DFT results

crystal; space group; system; functional; result
Hf11Ru; Immm; -1.2% biaxial strain in the (010) plane; r²SCAN; "longest Ru–X distance (X = first-shell neighbor) 2.884 angstrom; ε_⊥ (normal to the (010) plane) 1.718 %"
intermetallic Ru₃Co₂Rh₃; #25; under 2.5 GPa pressure; PBEsol; "longest Ru–X distance (X = first-shell neighbor) 2.658 angstrom; volumetric strain -0.828 %"
ruthenium zirconium nitride (RuZr₅N₅); #12; -1.5% [100] uniaxial strain; r²SCAN; "longest Ru–X distance (X = first-shell neighbor) 2.325 angstrom; average lateral strain 0.619 %"
intermetallic TaNb₂Ru₈Co; #8; (001) in-plane biaxial strain of -1.5%; r²SCAN; "longest Ru–X distance (X = first-shell neighbor) 2.788 angstrom; ε_⊥ (normal to the (001) plane) 1.036 %"
W4Ru2CoCu; Amm2; +2% uniaxial strain along [001]; r²SCAN; "longest Ru–X distance (X = first-shell neighbor) 2.765 angstrom; average lateral strain -0.613 %"
intermetallic Ru₂CuAl₆; #12; under 2.5 GPa pressure; r²SCAN; "longest Ru–X distance (X = first-shell neighbor) 3.172 angstrom; volumetric strain -1.529 %"
intermetallic Ti₅Ru₆; #71; (100) in-plane biaxial strain of -2%; r²SCAN; "longest Ru–X distance (X = first-shell neighbor) 3.033 angstrom; ε_⊥ (normal to the (100) plane) 1.986 %"
WMoRu5Ag; Amm2; +0.8% biaxial strain in the (001) plane; r²SCAN; "longest Ru–X distance (X = first-shell neighbor) 2.838 angstrom; ε_⊥ (normal to the (001) plane) -0.655 %"
ruthenium tetroxide; #15; (100) in-plane biaxial strain of -3%; r²SCAN+D3(BJ); "longest Ru–X distance (X = first-shell neighbor) 1.688 angstrom; ε_⊥ (normal to the (100) plane) 1.691 %"
RuGe; C2/m; +1% uniaxial strain along [001]; PBEsol; longest Ru–X distance (X = first-shell neighbor) 3.097 angstrom
ZrRuSi; Pnma; -; r²SCAN; longest Ru–X distance (X = first-shell neighbor) 2.508 angstrom
CrRu2; C2/m; +1.2% biaxial strain in the (001) plane; r²SCAN; "longest Ru–X distance (X = first-shell neighbor) 2.727 angstrom; ε_⊥ (normal to the (001) plane) -0.952 %"